First-principles data

compound & symmetry & method & average Ta-site bond length (5 nearest neighbors) [angstrom] \\
\hline
Sr2Ta2Ir4Ga intermetallic & C2/m & DFT-PBE & 2.620 \\
HfZrTa2O8 & Pm & DFT-r2SCAN & 2.077 \\